First-principles data

MoSi2-type Ti2Zn by LDA (remark: doubtful: it includes the strain energy of another functional's geometry) → formation energy -0.15 eV/atom
ordered Ga2Se2Te0.5S0.5 (Imm2, orthorhombic), 1/1 superlattice by SevenNet-0 (machine-learned potential) → bulk modulus 21 GPa
BaPtGaSnGe (Aem2, orthorhombic), 1/1 superlattice by r2SCAN+SOC (remark: doubtful: it includes the strain energy of another functional's geometry) → formation energy -0.70 eV/atom
Ti2W2Co2CuAg (Pm), 2 + 2 superlattice by HSE06 → calculated band gap 0.00 eV